| crystal | symmetry | method | excess of the least direct gap over the band gap by DD-r2SCANH [eV] |
|---|---|---|---|
| rutile MgF2 | P42/mnm | DD-r2SCANH | 0.00 |
| Be₅(BF₄)₂F₈ | C2, no. 5 | DD-r2SCANH | 0.01 |
| cubic BaZrO3 | Pm-3m | DD-r2SCANH with spin-orbit coupling | 0.23 |
| BaS₃ (barium trisulfide) | P4̄2₁m, no. 113 | DD-r2SCANH with spin-orbit coupling | 0.01 |
| Sr₂InO₃Br | P4/nmm, no. 129 | DD-r2SCANH with spin-orbit coupling | 0.75 |
| MgBe2Se3 | Cmc21 | DD-r2SCANH with spin-orbit coupling | 0.00 |
| Sr2YTaO6 | P21/c | DD-r2SCANH with spin-orbit coupling | 0.04 |
| Cs2LiBr3 | I-4m2 | DD-r2SCANH with spin-orbit coupling | 0.00 |
| Si₃O₄F₄ | I4̄2d, no. 122 | DD-r2SCANH | 0.00 |
| CsAlF4 | P-62m | DD-r2SCANH with spin-orbit coupling | 0.00 |
| Ag₂PdCl₆ | P3̄1m, no. 162 | DD-r2SCANH with spin-orbit coupling | 0.29 |
| Cs₂RbCl₃ | P4/mmm, no. 123 | DD-r2SCANH with spin-orbit coupling | 0.00 |